{"compound": "Hf₂CN", "space_group": "Cm", "method": "DFT-LDA", "remark": "doubtful: it includes the strain energy of another functional's geometry", "relative energy vs. C2/m ordering [meV atom⁻¹]": -8.325}
{"compound": "GeMgSeTe", "space_group": "P6̄m2", "method": "rev-vdW-DF2", "calculated lowest direct band-gap energy E_dir [eV]": 0.877}